DFT results

Within r2SCAN+rVV10, Ba3SrPt [C2/m] is found to have an elastic constant (C44) of 8.0 GPa, an elastic constant (C55) of 1.9 GPa, an elastic constant (C66) of 8.9 GPa, an elastic constant (C15) of 2.9 GPa, an elastic constant (C25) of -1.9 GPa and an elastic constant (C35) of -0.4 GPa.
CuInZrTe₂Se [Cmcm] was studied in r2SCAN+rVV10, where its states at the Fermi level equals 0.009 per eV per atom.